{"formula": "Cl2 H8 N4 Zn1", "sg": "C2/m", "case": "bromine incorporated on the chlorine sublattice, 1 in 6", "xc": "SevenNet-l3i5 (machine-learned potential)", "substitutional energy [eV]": 0.32}
{"formula": "Ag1 Cu1 P1 S4", "sg": "I-4", "case": "arsenic incorporated on the phosphorus sublattice, 1 in 5", "xc": "LDA", "DOS within ~0.4 eV of EF [states/eV per atom]": 0.568}
{"formula": "ordered Ta0.125Nb0.875", "sg": "I4/mmm", "case": "neutral tantalum on the niobium site (site 1 of 3), 32-atom cell", "xc": "PBEsol", "DOS within ~0.4 eV of EF [states/eV per atom]": 1.386}
{"formula": "Ga1 O3 V1", "sg": "P6_3/mmc", "case": "indium incorporated on the gallium sublattice, 1 in 8", "xc": "r2SCAN", "total magnetic moment per cell [μ_B]": 16, "largest local magnetic moment (spin contribution) [μ_B]": 1.729}